Calculated properties

Within N12, PdSnF6 (R-3m) is found to have an orientationally averaged effective hole mass (harmonic average) of 1.887 mₑ.

Within HSE06+D3(BJ), CCl₃F₃Ge (C2/m) (at the lattice parameters of CCl₃F₃Si) is found to have a calculated lowest direct bandgap of 6.244 eV.

CrPt5 (Pm) (+2.4% uniaxial strain along [010]) was studied in vdW-DF-C09, where its total magnetic moment per atom equals 0.00 μB/atom.

Within HSE06, Cd3ZnSe3Te (Pm) is found to have a calculated lowest direct bandgap of 1.607 eV.

Within optPBE-vdW, zircon-type CrLuO₄ (FM) is found to have a density of states within about 0.4 eV of the Fermi energy of 0.406 states/eV per atom, a DOS spin polarization near E_F of 94.75 % and a maximum local spin moment of 0.914 μ_B.

Within r²SCAN, Ca₂RbCsP₂ (P4mm) is found to have a ΔE_f of -0.97 eV per atom.

Within MACE-MPA-0 (machine-learned potential), Ti₆C (P-31m) (at the lattice parameters of Sc₆C) is found to have an elastic stiffness constant C11 of 6.86 GPa, an elastic stiffness constant C12 of 15.11 GPa, an elastic stiffness constant C13 of -8.43 GPa, an elastic stiffness constant C33 of 20.87 GPa and an elastic stiffness constant C44 of -2.76 GPa.

CsRbOsCl4Br2 (I-4m2) was studied in PBEsol, where its volume per atom equals 29.2 Å3/atom.

Within r²SCAN, Ga₂Ti₆P (P-62m) is found to have a unit-cell parameter a of 6.948 Å, a cell parameter along the c axis of 3.421 Å, a ρ_calc of 5.312 g/cm3 and an avg. NN distance r_NN of 2.583 Å.

Within r²SCAN, MgCdZn2S4 (R3m) (+1.5% biaxial strain in the (0001) plane) is found to have a unit-cell parameter a of 3.996 Å, a cell parameter along the c axis of 38.43 Å, a ρ_calc of 3.709 g/cm3, an avg. NN distance r_NN of 2.386 Å, a shortest Zn nearest-neighbour distance of 2.329 Å and a maximum distance from Zn to its first-shell neighbors of 2.410 Å.

BiLu₅Se₄ (Immm) (at the lattice parameters of Sc₅BiSe₄) was studied in PBEsol, where its Debye temperature (elastic) equals 241.2 K.

Ba4NiBiO8 (Cmmm) (+3% uniaxial strain along [001]) was studied in PBEsol+DMFT, where its largest persistent d-electron local moment in the paramagnet equals 0.661 μ_B, its highest instantaneous on-site magnetic moment of the d electrons equals 1.319 μ_B and its m*/m_band equals 2.800.

4H-Ag (P6₃/mmc) (under +1.5% shear between [1-100] and [11-20]) was studied in LDA, where its density of states within about 0.2 eV of the Fermi energy equals 0.271 states/eV per atom and its mean Fermi speed equals 13.98 10⁵ m/s.

Mn3FeNi4 (P2/m) was studied in PBEsol, where its density of states within about 0.2 eV of the Fermi energy equals 0.841 states/eV per atom, its DOS spin polarization near E_F equals -42.86 % and its maximum local spin moment equals 3.406 μ_B.

Within PET-OMAD-S (machine-learned potential), Zn₂CuRu (P4/mmm) (remark: without LO-TO splitting) is found to have a highest phonon wavenumber at q = 0 (without LO–TO splitting) of 264 cm⁻¹.

La2InO2 (I4/mmm) was studied in HSEsol, where its density of states within about 0.2 eV of the Fermi energy equals 0.582 states/eV per atom.

Within PBEsol, Ga₃Pt₄ErSr₂ (P-4m2) is found to have a calculated E_g of 0.00 eV.

BiLa₂As (P4/mmm) (at 1.5 gigapascals) was studied in r²SCAN, where its calculated E_g equals 0.00 eV.

V6MnCo (Amm2) was studied in HSE06, where its density of states within about 0.4 eV of the Fermi energy equals 0.654 states/eV per atom.

Within PBEsol, CdSiBr₆ (R-3) is found to have an elastic stiffness constant C13 of 20.77 GPa, an elastic stiffness constant C33 of 63.96 GPa, an elastic stiffness constant C44 of 15.46 GPa, a Poisson's ratio (Hill) of 0.279, a polycrystalline longitudinal sound velocity of 3.084 km s⁻¹ and a polycrystalline shear wave velocity of 1.708 km s⁻¹.

Zn₃Ba₂ (R-3m) was studied in MACE-MPA-0 (machine-learned potential) (remark: without LO-TO splitting), where its highest phonon wavenumber at q = 0 (without LO–TO splitting) equals 112 cm⁻¹.

PbGe11 (C222) was studied in PBEsol, where its ΔE_f equals 0.07 eV per atom.

Within PBEsol+DMFT, Fe2AlB2 (Cmmm) (+3.6% shear strain between [100] and [001]) is found to have a largest persistent d-electron local moment in the paramagnet of 0.671 μ_B, a highest instantaneous on-site magnetic moment of the d electrons of 1.767 μ_B and a m*/m_band of 2.145.

Within SevenNet-l3i5 (machine-learned potential), Ni4Rh (I4/m) (remark: without LO-TO splitting) is found to have a highest phonon wavenumber at q = 0 (without LO–TO splitting) of 246 cm⁻¹.

Within PET-MAD-S 1.6 (machine-learned potential), Sn₃GePb₁₀ (R3m) is found to have a bulk modulus K of 35 GPa.

Pb₄CaSrO₁₀ (P1) was studied in r2SCAN0, where its calculated E_g equals 2.29 eV.

Within PET-OMat-S (machine-learned potential), Al₄CoAg₅ (P4/mmm) is found to have a volume per atom of 16.3 Å3/atom.

NaKRbSb (P6₃mc) was studied in r²SCAN, where its elastic stiffness constant C33 equals 24.41 GPa, its elastic stiffness constant C44 equals 7.60 GPa, its Poisson's ratio (Hill) equals 0.242, its polycrystalline longitudinal sound velocity equals 3.088 km s⁻¹, its polycrystalline shear wave velocity equals 1.802 km s⁻¹ and its Debye temperature (elastic) equals 174.8 K.

Within r²SCAN, Ga₅PdLa₃ (P-62m) is found to have a ΔE_f of -0.74 eV per atom.

Pt₂Nb (Immm) was studied in revTPSS, where its density of states within about 0.2 eV of the Fermi energy equals 0.540 states/eV per atom and its mean Fermi speed equals 6.201 10⁵ m/s.

Within PBEsol, GaSeF (P6₃mc) is found to have a ΔE_f of -1.21 eV per atom.

NaLaBaS₃ (Cmcm) was studied in PBEsol, where its ΔE_f equals -1.83 eV per atom.